| Compound | System | Functional | r(Re-C) [Å] |
|---|---|---|---|
| gaseous ReMe⁺ | sextet, cation of: methylrhenium | ωB97X-D3(BJ) | 2.042 |